Simulation summary

Formula	Space group	Functional	D(E) averaged from about 0.4 eV below to about 0.4 eV above EF [states/eV per atom]
CrB-type NbB	Cmcm	revTPSS	0.244